First-principles data

Crystal & Case & Method & Remark & Total-energy difference E − E(polar) [meV per 4-atom cell] \\
\hline
single layer of SnS-type SnSe & at +4% strain along the zigzag axis with the other axis held, in a form with no polar shift, on the polar form's lattice & GGA-PBEsol & not checked against measurements; the polar form is unstable & 1.32 \\
single-layer SnS sheet with the SnS-type lattice & paraelectric structure with the lattice parameters of the polar phase, at a biaxial strain of -1% & r²SCAN & not checked against measurements & 196.36 \\
an SnS-type monolayer of GeSe & at +2% strain along the zigzag axis with the other axis held, in a form with the polar displacement turned along the zigzag axis, on the polar form's lattice & DFT-LDA & not checked against measurements & 7.82 \\
single layer of SnS-type GeS & at +2% strain along the armchair axis with the other axis held, in a form with the cell's two metals shifted opposite ways, on the polar form's lattice & DFT-LDA & not checked against measurements & 112.37 \\
single layer of SnS-type SnTe & paraelectric structure with the lattice parameters of the polar phase, at a biaxial strain of +1% & r2SCAN+rVV10 & not checked against measurements & 28.89 \\